Computed values

CaY5In6 in Immm was studied in r2SCAN, where its width of the energy range where the principal components of Re ε differ in sign equals 0.00 eV and its interband ε_2 averaged over 800–2500 nm equals 29.
Within r2SCAN, FrRbTeF6 in P3 is found to have a Te-site V_zz of -21.8 ×10²¹ V/m² and an EFG asymmetry parameter η at the Te site of 0.00.
C9H6EuN3O7 in P-1 was studied in r²SCAN+rVV10 shifted to the HSE06 gap, where its RI (long-wavelength limit) equals 1.86, its high-frequency dielectric constant ε_∞ equals 3.47, its refractive index at 589 nm equals 2.06, its birefringence in the long-wavelength limit equals 0.484, its birefringence at a wavelength of 589 nm equals 0.499 and its direct absorption edge (α = 1 μm⁻¹) equals 1.94 eV.
Within r2SCAN, RbBiIF3 in C2/m is found to have an energy separation between the two highest valence bands of 0.16 eV.
ScBi in P63/mmc was studied in r²SCAN+rVV10, where its ε_1 at 633 nm equals 10 and its imaginary part of the dielectric function at 633 nm equals 16.
AcIrF7 in P21 was studied in HSE06, where its highest Ir on-site moment magnitude within atom-centered spheres equals 0.53 μB.
Within r²SCAN+rVV10, Sb2Se2S in R-3m is found to have a K/G of 1.60, a longitudinal sound velocity v_L of 3.48 km s⁻¹, a shear sound velocity of 2.03 km s⁻¹, an average elastic wave velocity v_m of 2.25 km s⁻¹, a Debye temperature of 226 K and an amorphous limit of the lattice thermal conductivity of 0.48 W/(m K).
W3NiP4 in Pm was studied in r2SCAN, where its (ρλ)_max (worst transport axis) equals 26.9 ×10⁻¹⁶ Ω m².